First-principles data

4H-silicon carbide, complex formed by a substitutional N impurity at the C site and a substitutional As impurity at the Si site (NC–AsSi), 4H polytype, charge 0, Cs symmetry, atom: the defect's N, with 3 Si as neighbours by r²SCAN -> single-atom (Einstein) wavenumber (stiffest axis, with all other atoms held) 794 cm-1, single-atom (Einstein) wavenumber (middle axis, with all other atoms held) 776 cm-1, single-atom (Einstein) wavenumber (softest axis, with all other atoms held) 460 cm-1
α-quartz SiO2 (space group P3221), As on Si's site next to interstitial O, charge +1, C1 symmetry, atom: the defect's O, with 1 O and 1 As as neighbours by r²SCAN -> single-atom (Einstein) wavenumber (stiffest axis, with all other atoms held) 758 cm-1, single-atom (Einstein) wavenumber (middle axis, with all other atoms held) 630 cm-1, single-atom (Einstein) wavenumber (softest axis, with all other atoms held) 250 cm-1
alpha-alumina, complex formed by interstitial H and a substitutional F impurity at the O site (H_i–F_O), charge -2, C1 symmetry, atom: the defect's H, with 2 Al as neighbours by r²SCAN -> single-atom (Einstein) wavenumber (stiffest axis, with all other atoms held) 2502 cm-1, single-atom (Einstein) wavenumber (middle axis, with all other atoms held) 1336 cm-1, single-atom (Einstein) wavenumber (softest axis, with all other atoms held) 924 cm-1
silicon, complex formed by interstitial O and interstitial N (O_i–N_i), charge +1, Cs symmetry, atom: the defect's O, with 3 Si as neighbours by r²SCAN -> single-atom (Einstein) wavenumber (stiffest axis, with all other atoms held) 690 cm-1, single-atom (Einstein) wavenumber (middle axis, with all other atoms held) 471 cm-1, single-atom (Einstein) wavenumber (softest axis, with all other atoms held) 280 cm-1
beta-silicon nitride, complex formed by a substitutional Mg impurity at the Si site and a substitutional C impurity at the Si site (MgSi–CSi), charge -2, C1 symmetry, atom: the defect's C, with 3 N as neighbours by r²SCAN (remark: further local modes may be missing) -> single-atom (Einstein) wavenumber (stiffest axis, with all other atoms held) 1184 cm-1, single-atom (Einstein) wavenumber (middle axis, with all other atoms held) 1008 cm-1, single-atom (Einstein) wavenumber (softest axis, with all other atoms held) 582 cm-1
gallium nitride, complex formed by a Ga vacancy defect and a substitutional F impurity at the N site (VGa–FN), charge -1, Cs symmetry, atom: the defect's F, with 3 Ga as neighbours by RPBE at r2SCAN's lattice -> single-atom (Einstein) wavenumber (stiffest axis, with all other atoms held, 72-site cell, one k-point) 305 cm-1
monoclinic hafnium oxide (space group No. 14), complex formed by a native O interstitial and a substitutional Sn impurity at the Hf site (O_i–Sn_Hf), charge 0, at a 3-fold site of O, C1 symmetry, atom: the defect's O, with 1 O and 3 Hf as neighbours by r²SCAN -> single-atom (Einstein) wavenumber (stiffest axis, with all other atoms held) 676 cm-1, single-atom (Einstein) wavenumber (middle axis, with all other atoms held) 426 cm-1, single-atom (Einstein) wavenumber (softest axis, with all other atoms held) 281 cm-1
sinoite (disilicon dinitride oxide), complex formed by interstitial H and a Si vacancy defect (H_i–Vac_Si), charge -3, C1 symmetry, atom: the defect's H, with 1 O as neighbours by r²SCAN -> single-atom (Einstein) wavenumber (stiffest axis, with all other atoms held) 3041 cm-1, single-atom (Einstein) wavenumber (middle axis, with all other atoms held) 985 cm-1, single-atom (Einstein) wavenumber (softest axis, with all other atoms held) 599 cm-1